Simulation summary

| Compound | Symmetry | Functional | Formation energy from the elements [eV/atom] |
|---|---|---|---|
| KMnPuTe3 | P21/m, No. 11 | r2SCAN+rVV10 | -1.15 |
| Al8EuFe2 | Pbam, No. 55 | r2SCAN | -0.32 |
| Y4UAs5 | I4/m | r2SCAN | -1.69 |
| Pd3Au5 | Cmmm | r2SCAN | -0.10 |
| Co3Ir3Ti2 | Pmmm, No. 47 | r2SCAN | -0.49 |
| Au2LaY | Amm2, No. 38 | r2SCAN | -0.91 |
| Al2IrNi2PtTi2 | P-4m2, No. 115 | r2SCAN | -0.85 |
| CaPbMnCl6 | P-31c | r2SCAN+U+rVV10 | -1.89 |